Computed values

Q: What does r²SCAN give for Y3InSc2N6 (P-3m1, trigonal) (remark: without LO-TO splitting)?
A: The highest-frequency Γ mode without LO–TO splitting is 611 cm-1.

Task: estimate the EAM (force field) result for PtAg3 (Pm-3m).
Answer: max. Γ phonon freq. (computed cell) 208.5 cm-1

Task: estimate the GGA-PBEsol result for Ag3Mn3O4 (R-3m, rhombohedral) (remark: not the ground state).
Answer: elastic stiffness constant C44 5.29 GPa and largest local spin magnetic moment μ_spin 3.615 μB

Q: What does HSE03+SOC give for WHfGe2Si2 (P4mm, tetragonal)?
A: The calculated E_gap is 0.0 eV.

Q: What does PBEsol+SOC give for PdTi (P4/nmm, tetragonal) (remark: doubtful)?
A: The Fermi velocity averaged over the Fermi surface is 2.367 10⁵ m/s.

Q: What does GGA-PBEsol give for CdAg2GeS4 (I-42m, tetragonal) (+1% [100] uniaxial strain)?
A: The V/N is 22 A^3/atom.

Task: estimate the GGA-PBEsol result for Sc2SeP (P63/mmc) (remark: without LO-TO splitting).
Answer: highest-frequency Γ mode without LO–TO splitting 371 cm-1

Task: estimate the HSEsol result for GaRuSr2 (R3m, rhombohedral) (pressurized to 1.5 GPa).
Answer: lowest q = 0 optical phonon frequency ν_opt (minus sign if imaginary) 76.83 cm-1

Task: estimate the r²SCAN result for TlScSSe (P-6m2, hexagonal).
Answer: V/N 25 A^3/atom

Task: estimate the r²SCAN result for Sn2ZnO2Cl2 (C2/m) (remark: doubtful: it includes the strain energy of another functional's geometry).
Answer: ΔHf -1.4 eV per atom

Q: What does M05-2X give for Zn4Cd2SOTe4 (C2, monoclinic)?
A: The calculated E_gap is 3.3 eV.

Task: estimate the GGA-PBEsol result for HgBe3S2Se2 (Pmm2) (+1.6% biaxial strain in the (001) plane).
Answer: εs 13

Task: estimate the GGA-PBEsol result for Mg2Hg5STe6 (R3m).
Answer: V/N 33 A^3/atom

Q: What does rev-vdW-DF2 give for Hf2ZrIn3 (Cmmm)?
A: The near-Fermi-level density of states (DOS, window half-width ≈ 0.2 eV) is 0.631 states/eV per atom.

Task: estimate the HSE result for Ti3HfP2 (I4mm, tetragonal).
Answer: near-Fermi-level density of states (DOS, window half-width ≈ 0.2 eV) 0.381 states/eV per atom, Hill shear modulus 89.30 GPa, polycrystalline Young's modulus (Hill) 227.5 GPa, elastic stiffness constant C11 247.3 GPa, elastic stiffness constant C12 142.3 GPa and elastic stiffness constant C13 97.52 GPa

Q: What does r²SCAN give for MnCo2Pd (P4mm) (at 9 GPa)?
A: The magnetic moment per atom is 1.9 μ_B/atom.

Q: What does DSH give for CrBiO3 (R3c, rhombohedral)?
A: The magnetic moment per atom is 0.0 μ_B/atom.
Measurements on CrBiO3 (C2/c) find a saturation moment per atom of 0.01 μB (in a saturating field, approximate weak net moment of antiferromagnet, below 120 K).

Task: estimate the DD-RSH-CAM result for RhZrSb (F-43m, cubic) (biaxially strained by +1% in the (110) plane).
Answer: calculated E_gap 1.2 eV

Q: What does r²SCAN give for Be3Zn3S2Se4 (Cm)?
A: The mean distance d_avg of the 4 nearest atoms from the Be site is 2.224 Å.

Task: estimate the HSE result for In2ScS4 (Imma, orthorhombic).
Answer: calculated E_gap 0.0 eV

Q: What does GGA-PBEsol give for Y4S5Te (C2/m, monoclinic)?
A: The Debye temperature derived from elastic moduli is 265.7 K.

Q: What does r²SCAN give for GaCu8 (I4/mmm, tetragonal)?
A: The near-Fermi-level density of states (DOS, window half-width ≈ 0.2 eV) is 0.314 states/eV per atom.

Q: What does r²SCAN give for HfTiFe4 (F-43m) (remark: doubtful)?
A: The magnetic moment per atom is 1.2 μ_B/atom.

Q: What does HSE give for W2IrCo (I4/mmm)?
A: The V/N is 14 A^3/atom.